When the reaction Si-O + H2 → Si-H + H-O of one molecule with one Si-O bond in amorphous SiO$_{2}$ (low density) (at the bond with the lowest transition state found) is calculated with r2SCAN+rVV10 (remark: barely checked against measurements; the glass is a bond-switching model; probably about 0.2 eV too low, to judge by coupled cluster on molecules), the activation energy E$_{a}$ from the lowest-energy pre-reaction state at the bond is 2.08 eV.